According to vdW-DF-cx, monoclinic WVO4 [P21/c, No. 14] (spins alternating (001) planes) has a density of electronic states g(E) within roughly 0.4 eV on either side of the Fermi level of 0.544 states/eV per atom, a largest atomic spin magnetic moment of 0.765 μB and an energy relative to the ferromagnetically initialized configuration of 10.42 meV per V atom.
At the r2SCAN level, hexagonal V6AlSiC4 [P-6m2, No. 187] shows a density of electronic states g(E) within roughly 0.4 eV on either side of the Fermi level of 0.529 states/eV per atom.